Computed values

r2SCAN run on Na4Pd3O8 [R-3m, no. 166] finished: mean electron mass = 1.80 m_e
r2SCAN run on La2OSeCl2 [Pmc21, no. 26] finished: mean electron mass = 1.40 m_e
r²SCAN+U run on ZnFe2O4 [R3m] finished: mean electron mass = 2.70 m_e
r²SCAN+U+rVV10 run on K3CaMn2Cl9 [P-3m1] finished: mean electron mass = 5.90 m_e
r²SCAN+rVV10 run on TlZnRuCl6 [P312, no. 149] finished: mean electron mass = 11.00 m_e
r2SCAN run on Ag6HgF8 [R-3, no. 148] finished: mean electron mass = 0.44 m_e
r²SCAN+U run on LiMgWF6 [P-31c, no. 163] finished: mean electron mass = 0.63 m_e
r²SCAN+rVV10 run on C12H9Cl2CuN3S [Cc] finished: mean electron mass = 9.50 m_e
r²SCAN+U+rVV10 run on K2VBr4 [Cmmm, no. 65] finished: mean electron mass = 2.00 m_e
r2SCAN run on Rb2SrP4O12 [I-4] finished: mean electron mass = 0.53 m_e
r2SCAN run on LaAg2InF8 [P2/m, no. 10] finished: mean electron mass = 0.55 m_e
r²SCAN+rVV10 run on Cs2RbIrBr6 [Fm-3m, no. 225] finished: mean electron mass = 0.73 m_e
r2SCAN run on ScB12H12 [C2/c, no. 15] finished: mean electron mass = 3.00 m_e
r2SCAN run on FrSiH3 [Pnma, no. 62] finished: mean electron mass = 0.65 m_e
r²SCAN+U run on LiNiPO4 [Pnma] finished: mean electron mass = 7.80 m_e
r²SCAN+rVV10 run on Ac2HgO2S2 [P-3m1, no. 164] finished: mean electron mass = 0.50 m_e
r2SCAN run on SrCuCmS3 [Cmcm] finished: mean electron mass = 0.75 m_e
r2SCAN run on Na3Tl3CoO8 [R-3m] finished: mean electron mass = 0.96 m_e
r²SCAN+rVV10 run on Sr5N2Se2 [C2/m, no. 12] finished: mean electron mass = 0.30 m_e
r²SCAN+rVV10 run on CsK2Sb [Fm-3m] finished: mean electron mass = 0.31 m_e
r²SCAN+rVV10 run on C9H11BrN2O4 [P21, no. 4] finished: mean electron mass = 7.20 m_e
r2SCAN run on RaPuO4(OH)·H2O [P-1, no. 2] finished: mean electron mass = 25.00 m_e
r²SCAN+U run on kutnohorite CaMn(CO3)2 finished: mean electron mass = 1.70 m_e
r²SCAN+rVV10 run on ZnGaAlTe2Se2 [P1, no. 1] finished: mean electron mass = 0.49 m_e
r²SCAN+U run on maricite-type NaNiPO4 finished: mean electron mass = 17.00 m_e
r²SCAN+rVV10 run on CsSmHgTe3 [Cmcm, no. 63] finished: mean electron mass = 0.33 m_e
r²SCAN+rVV10 run on Rb2Cr2TiSe6 [C2/m] finished: mean electron mass = 2.40 m_e
r2SCAN run on CuTi2(PO4)3 [R-3c] finished: mean electron mass = 5.40 m_e
r²SCAN+U+rVV10 run on RbTl2TiBr6 [P-1, no. 2] finished: mean electron mass = 4.30 m_e
r2SCAN run on Y2MgF8 [C2/m, no. 12] finished: mean electron mass = 0.83 m_e
r²SCAN+U run on Ca2ZrVO6 [C2/m, no. 12] finished: mean electron mass = 1.20 m_e
r2SCAN run on Ca2YBiO6 [R3, no. 146] finished: mean electron mass = 0.78 m_e